According to PBEsol, SrAs$_{2}$SeS$_{3}$ (P1) has a m$_{e}$* of 0.30 mₑ.